{"formula": "Cl3F", "sg": "No. 36", "case": "at 2 gigapascals", "xc": "r²SCAN", "calculated minimum direct band gap [eV]": 3.029}
{"formula": "Zr3CoZn2", "sg": "P4/mmm", "xc": "HSEsol", "remark": "not the ground state; doubtful", "N(E) within ~0.2 eV of E_F [states/eV per atom]": 0.333}
{"formula": "SrAuGe3", "sg": "I4mm", "xc": "HISS", "calculated E_g [eV]": 0.0}
{"formula": "SrCu2SiS4", "sg": "I-42m", "case": "+2.4% biaxial strain in the (001) plane", "xc": "r2SCAN+D3(BJ)-ATM", "static dielectric constant κ": 11}